Computed values

GGA-PBEsol predicts that Y₃CuAl₃Ge₂(101̄0) in P6̄2m, hexagonal (18.1 Å film) has an electron work function of 3.04 eV.

HSE gives TiRh₆Al₅(010) in Cmmm, orthorhombic (6.3 Å film) a theoretical band-gap energy of 0.00 eV.

vdW-DF-cx predicts that ZrTiSe₂Te₂ in P3m1, trigonal has a DOS within ~0.4 eV of E_F of 0.383 states/eV per atom.

PET-OMat-S (machine-learned potential) gives a copper dopant on a tin site in SnGe₃SeTe₃ in Pm, monoclinic (1 in 4) a substitution energy of 0.57 eV.

r²SCAN predicts that Ti₃Ru₈Al₅ in I4mm, tetragonal has a DOS within ~0.4 eV of E_F of 0.644 states/eV per atom.

LDA predicts that ordered PbS₀.₆Te₀.₄ in R3̄m, rhombohedral (remark: doubtful) has a CBM effective mass of 0.12 m₀.

r²SCAN predicts that a carbon dopant on a boron site (3-fold site) in MgCrFe₂B₄ in Pmmm, orthorhombic (1 in 16) (remark: doubtful) has a maximum atom-resolved spin moment of 1.960 Bohr magnetons.

BEEF-vdW predicts that Cu₂CdGeSSe₃(010) in Cm, monoclinic (4.0 Å film) has an ionisation energy of 5.79 eV.

r²SCAN predicts that NbMo₃S₄Se₄ in Cm, monoclinic (remark: doubtful: it includes the strain energy of another functional's geometry) has an E_form of -0.93 eV atom⁻¹.

LDA predicts that Pt₂Se₃ in C2/m, monoclinic has a DOS within ~0.4 eV of E_F of 0.298 states/eV per atom.

r2SCAN+D3(BJ) gives a sheet of Ta₂CSb₂ in R3̄m, rhombohedral (1 layer) a DOS within ~0.2 eV of E_F of 0.412 states/eV per atom.

r²SCAN predicts that MgHg₂Zn₂Se₅ in I4̄m2, tetragonal has a unit cell dimension a of 4.176 Å and a unit-cell edge length c of 29.81 Å.

HSE gives a (101) film of MnFe2Al3 (about 8 Å thick ({310} on the underlying cubic axes), with In for the outermost Al) a theoretical band-gap energy of 0.00 eV.

HISS gives a sheet of cadmium iodide in R3̄m, rhombohedral (1 layer) a CBM effective mass of 0.44 m₀.

r²SCAN predicts that Cd2HgAsI3 in Pm has a theoretical width of the largest electronic gap close to E_F of 1.259 eV and a theoretical E_LUMO − E_HOMO of 1.259 eV.

LDA predicts that TiRu₃P₂ in Pmc2₁, orthorhombic has a DOS within ~0.4 eV of E_F of 0.476 states/eV per atom.

HSE06+D3(BJ) predicts that ZrSnS₂Te₂ in Pm, monoclinic has a DOS within ~0.2 eV of E_F of 0.215 states/eV per atom.

MACE-MPA-0 (machine-learned potential) predicts that Fe₈Co₂Pd₄CuNi in I4/mmm, tetragonal has a bulk modulus K of 158 GPa.

r2SCAN+SOC predicts that a gallium dopant on a germanium site in BaNi₃Ge₂ in P6₃/mmc, hexagonal (1 in 12) has a DOS within ~0.4 eV of E_F of 0.610 states/eV per atom.

GGA-PBEsol predicts that a zirconium dopant on a calcium site in monocalcium aluminate in P2₁/m, monoclinic (1 in 4) has a substitution energy of 3.50 eV.

GGA-PBEsol gives CoPd₂(100) in C2/m, monoclinic (9.7 Å film) a DOS within ~0.2 eV of E_F of 1.010 states/eV per atom, a near-E_F spin polarization of -66.64 % and a maximum atom-resolved spin moment of 2.100 Bohr magnetons.

LDA predicts that a (110) film of MgScRhPd (about 11 Å thick, with Cd for the outermost Mg) has a DOS within ~0.2 eV of E_F of 0.451 states/eV per atom.

GGA-PBEsol predicts that IrIn2BiO8 in Cmmm (remark: not the ground state) has an E_form of -1.17 eV atom⁻¹.

r²SCAN gives FeNi₃ in Fmmm, orthorhombic a mass density of 8.883 g cm⁻³, an average nearest-neighbor distance of 2.472 Å and an average nearest-neighbor distance around Fe (CN = 12) of 2.484 Å.